DFT-PBEsol run on fluorite-type nickel disilicide(110) slab, t_film = 11.5 Å finished: E_surf = 1.32 J/m2
DFT-PBE run on In3La(111) slab in Pm-3m, #221, t_film = 5.4 Å (remark: doubtful: it includes the strain energy of another functional's geometry) finished: E_surf = 0.71 J/m2
DFT-PBE run on rutile germanium dioxide(101) slab, t_film = 9.7 Å (remark: doubtful: it includes the strain energy of another functional's geometry) finished: E_surf = 1.56 J/m2
DFT-PBEsol run on anti-Ruddlesden-Popper Ca4P2O(100) slab, t_film = 11.3 Å (remark: doubtful: it includes the strain energy of another functional's geometry) finished: E_surf = 0.96 J/m2
PET-MAD-S 1.6 (machine-learned potential) run on Al2Ru(110) slab in I4/mmm, #139, t_film = 17.7 Å finished: E_surf = 1.86 J/m2
DFT-PBE run on PbSi9(11-20) slab in R3m, #160, t_film = 7.9 Å finished: E_surf = 1.12 J/m2
MACE-MPA-0 (machine-learned potential) run on MnNb2Si6(001) slab in C222, #21, t_film = 19.6 Å finished: E_surf = 1.97 J/m2
DFT-PBE run on HgPd2Pt(010) slab in C2/m, #12, t_film = 4.4 Å finished: E_surf = 1.27 J/m2
DFT-PBE run on CdZnTe2 in R3m, (11-20) surface, 6.6 Å film (remark: doubtful: it includes the strain energy of another functional's geometry) finished: E_surf = 0.27 J/m2
BLYP+D3 run on AlGaInP3(010) slab in Imm2, #44, t_film = 4.0 Å (remark: doubtful: it includes the strain energy of another functional's geometry) finished: E_surf = 0.81 J/m2
DFT-PBEsol run on NbTi5N6(100) slab in C2/m, #12, t_film = 13.5 Å finished: E_surf = 2.86 J/m2
PET-OMAD-S (machine-learned potential) run on Zr5Te4 in I4/m, (110) surface, 22.8 Å film finished: E_surf = 0.59 J/m2
DFT-PBEsol run on Al3Pt2(0001) slab in P-3m1, #164, t_film = 10.5 Å (remark: doubtful: it includes the strain energy of another functional's geometry) finished: E_surf = 1.63 J/m2
DFT-PBE run on InZnScO4(11-20) slab in R3m, #160, t_film = 6.9 Å finished: E_surf = 0.97 J/m2
DFT-PBEsol run on sodium thioarsenate (Na3AsS4) in I-43m, #217, (001)-oriented surface, t_film = 14.0 Å finished: E_surf = 0.30 J/m2
vdW-DF-cx run on CuCo(11-20) slab in P-6m2, #187, t_film = 6.2 Å (remark: doubtful: it includes the strain energy of another functional's geometry) finished: E_surf = 2.64 J/m2
DFT-PBE run on Cu3Li(100) slab in I4/mmm, #139, t_film = 7.3 Å finished: E_surf = 1.10 J/m2
PET-OMat-S (machine-learned potential) run on ordered CdS0.6Se0.4(11-20) slab in R3m, #160, t_film = 4.3 Å finished: E_surf = 0.25 J/m2
DFT (r2SCAN) run on MnP-type nickel monosilicide(001) slab, t_film = 8.4 Å (remark: doubtful: it includes the strain energy of another functional's geometry) finished: E_surf = 1.99 J/m2
DFT-PBEsol run on ScInAlN3 in P3m1, (11-20) surface, 4.7 Å film finished: E_surf = 2.48 J/m2
DFT-PBEsol run on AlB3N2P2(010) slab in Cm, #8, t_film = 7.6 Å finished: E_surf = 0.72 J/m2
DFT (r2SCAN) run on TaTiC(11-20) slab in P3m1, #156, t_film = 9.2 Å finished: E_surf = 3.18 J/m2
PET-OMAD-S (machine-learned potential) run on Li4Ag2PbBi in R3m, (11-20) surface, 7.1 Å film finished: E_surf = 0.52 J/m2
PET-OMat-S (machine-learned potential) run on FeVSb(110) slab in F-43m, #216, t_film = 10.1 Å finished: E_surf = 1.61 J/m2